Calculated properties

Q: What does DFT (r2SCAN) give for La3Ir2In4 in P-6?
A: The average QTAIM charge of La is 1.40 e, the average QTAIM charge of Ir is -1.66 e and the average QTAIM charge of In is -0.22 e.

Task: estimate the DFT (r2SCAN) result for TaNbMn2 in P4/mmm.
Answer: average QTAIM charge of Ta 0.71 e, average QTAIM charge of Nb 0.76 e and average QTAIM charge of Mn -0.74 e

Q: What does DFT (r2SCAN) give for La2Pd4ZnP3 in P-4m2?
A: The average QTAIM charge of La is 1.63 e, the average QTAIM charge of Pd is -0.43 e, the average QTAIM charge of Zn is 0.29 e and the average QTAIM charge of P is -0.60 e.

Q: What does DFT (r2SCAN) give for Na2AgCuF8 in P-1?
A: The average QTAIM charge of Na is 0.91 e, the average QTAIM charge of Ag is 1.54 e, the average QTAIM charge of Cu is 1.61 e and the average QTAIM charge of F is -0.62 e.

Q: What does r2SCAN+rVV10 give for C13H14BrNO in P2_1?
A: The average QTAIM charge of C is 0.15 e, the average QTAIM charge of H is 0.05 e, the average QTAIM charge of O is -1.25 e, the average QTAIM charge of N is -1.30 e and the average QTAIM charge of Br is -0.08 e.

Q: What does DFT (r2SCAN) give for Sc5Ga4 in C2/m?
A: The average QTAIM charge of Sc is 1.42 e and the average QTAIM charge of Ga is -1.77 e.

Q: What does DFT (r2SCAN) give for La3Si5 in P-62c?
A: The average QTAIM charge of La is 1.40 e and the average QTAIM charge of Si is -0.84 e.

Q: What does DFT (r2SCAN) give for Au5In2Al in Cm?
A: The average QTAIM charge of Au is -0.70 e, the average QTAIM charge of In is 0.77 e and the average QTAIM charge of Al is 1.95 e.

Q: What does DFT (r2SCAN) give for Y5Pd4Ge6 in Immm?
A: The average QTAIM charge of Y is 1.68 e, the average QTAIM charge of Pd is -0.82 e and the average QTAIM charge of Ge is -0.85 e.

Q: What does r2SCAN+rVV10 give for Ge3Te2Se in Pmmn?
A: The average QTAIM charge of Ge is 0.52 e, the average QTAIM charge of Te is -0.43 e and the average QTAIM charge of Se is -0.69 e.

Task: estimate the r2SCAN+U result for Ca4Ti4O11 in Pm.
Answer: average QTAIM charge of Ca 1.58 e, average QTAIM charge of Ti 2.13 e and average QTAIM charge of O -1.35 e

Task: estimate the r2SCAN+U result for Tl3UF7 in Cm.
Answer: average QTAIM charge of Tl 0.88 e, average QTAIM charge of U 2.86 e and average QTAIM charge of F -0.78 e

Task: estimate the r2SCAN+rVV10 result for K2Na2P2S6 in C2/m.
Answer: average QTAIM charge of K 0.83 e, average QTAIM charge of Na 0.86 e, average QTAIM charge of P 1.36 e and average QTAIM charge of S -1.02 e

Task: estimate the DFT (r2SCAN) result for Bi3GaO6 in Cmc2_1.
Answer: average QTAIM charge of Bi 1.95 e, average QTAIM charge of Ga 1.86 e and average QTAIM charge of O -1.28 e

Task: estimate the DFT (r2SCAN) result for La2Ru4Ge3P in P4mm.
Answer: average QTAIM charge of La 1.59 e, average QTAIM charge of Ru -0.50 e, average QTAIM charge of Ge -0.20 e and average QTAIM charge of P -0.59 e

Task: estimate the DFT (r2SCAN) result for VCrNiIr in Pmmm.
Answer: average QTAIM charge of V 1.08 e, average QTAIM charge of Cr 0.70 e, average QTAIM charge of Ni -0.41 e and average QTAIM charge of Ir -1.37 e